Calculated properties

Within HSE06 hybrid DFT, orthorhombic LiAlSiO4 in No. 24 is found to have a calculated smallest direct gap of 6.87 eV.